Computed values

DFT-HSE06 run on Ta4Nb4Mo [I4/mmm] finished: mean density of states in a window of roughly ±0.2 eV centred on E_F = 1.005 states/eV per atom
DFT-r2SCAN run on CaY8(110) slab [I4/mmm], t_film = 7.5 Å finished: mean density of states in a window of roughly ±0.2 eV centred on E_F = 2.171 states/eV per atom
r2SCAN+rVV10 run on NiCu2Al3(110) slab [P4/mmm], t_film = 10.4 Å (remark: doubtful) finished: mean density of states in a window of roughly ±0.2 eV centred on E_F = 0.268 states/eV per atom
MGGAC run on Sc3SnO [P4/mbm] finished: mean density of states in a window of roughly ±0.2 eV centred on E_F = 0.606 states/eV per atom